Task: estimate the r²SCAN result for Sb on Zn's site in zinc-blende ZnS in F-43m.
Answer: closest antimony–sulfur distance, charge state +3 2.37 Å, off-centre displacement of the Sb atom at charge +3 0.03 Å, closest antimony–sulfur distance, charge state +2 2.49 Å, off-centre displacement of the Sb atom at charge +2 0.03 Å, closest antimony–sulfur distance, charge state -1 2.60 Å and off-centre displacement of the Sb atom at charge -1 0.94 Å